GeSiCSn (Pm), neutral vacant Sn site (VSn) (site 1 of 2), 32-atom simulation cell
functional: DFT (r2SCAN)
remark: doubtful: the result may have an error that comes from the set-up or the analysis
mean outward NN displacement Δr around the defect: -0.158 angstrom

In2Ga2S3Se (R3m), neutral vacant S site (VS) (site 2 of 3), 32-atom simulation cell
functional: r2SCAN+D3(BJ)
mean outward NN displacement Δr around the defect: -0.250 angstrom
largest atomic shift in the host crystal: 0.251 angstrom

Mo2VO6 (P42/mnm), neutral vacant O site (Va_O) (site 1 of 2), 36-atom simulation cell
functional: DFT (r2SCAN)
mean outward NN displacement Δr around the defect: -0.095 angstrom
largest atomic shift in the host crystal: 0.140 angstrom

CaSn2Bi2 (Cmcm), neutral vacant Bi site (VBi) (next to 4 Bi, 4 Ca and 4 Sn), 30-atom simulation cell
functional: DFT (r2SCAN)
mean outward NN displacement Δr around the defect: -0.074 angstrom
largest atomic shift in the host crystal: 0.233 angstrom